First-principles data

| compound | symmetry | case | functional | remark | energy of dissociatively adsorbed NH3 with adjacent fragments, using the r²SCAN functional [eV] |
|---|---|---|---|---|---|
| CaHf4CN4 | R-3m | (10-110) surface | r2SCAN | on (1 0 −1 10), N next to Ca, H to N | -0.84 |
| EuO | Fm-3m | (100) surface | r2SCAN | on (100), N next to Eu, H to O | 0.02 |
| Sn3Y(001) slab | Amm2 | - | r2SCAN | on the first side of (001), N next to Sn and Y, H to Y | -0.28 |
| Mn3V2As3(0001) slab | P63/mcm | - | r2SCAN | on (0001), N next to V, H to Mn and V | -0.74 |
| MnHfSi(101) slab | Pnma | - | r2SCAN | on (101), next to Hf and Mn | -2.46 |
| Sc2MgMn2Ni2Cu2Sb5 | R3m | (0001) surface | r2SCAN | on the Mg side of (0001), N next to Cu and Mg, H to Cu | -1.33 |
| Mn2YSi2(103) slab | I4/mmm | - | r2SCAN | on (103), N next to Mn and Y, H to Mn | -1.01 |
| Zn2Ba4O(001) slab | P4/mmm | - | r2SCAN | on the BaO side of (001), N next to Ba, H to O | -0.51 |
| CaLi4O(001) slab | I4/mmm | - | r2SCAN | on the CaO side of (001), N next to Ca, H to O | -0.17 |
| HfSm2N3(101) slab | P21/m | - | r2SCAN | on (101), N next to Sm, H to N | -1.18 |
| TiScC2(10-14) slab | R-3m | - | r2SCAN | on (10−14), N next to Sc, H to C | -1.18 |
| SnNiLu(101) slab | Pnma | - | r2SCAN | on (101), next to Lu and Ni | -2.32 |